DFT results

Sc5As4Se [Immm], (010) surface, ending in Sc5As4Se over Sc5As4Se
functional: DFT-r2SCAN
shift of the outer As atoms toward the vacuum, relative to the slab midplane: 0.11 Å
shift of the outer Sc atoms toward the vacuum, relative to the slab midplane: -0.14 Å
shift of the outer Se atoms toward the vacuum, relative to the slab midplane: 0.14 Å